Simulation summary

- clean copper (100) surface, ordered monolayer of the thiol C11H24OS (R-SH → RS* + ½ H2, R = 11-hydroxyundecyl), 4.51 molecules per nm², 2 per cell: BEEF-vdW on rev-vdW-DF2 geometries (remark: not checked against measurements) work function of the uncoated surface 4.73 eV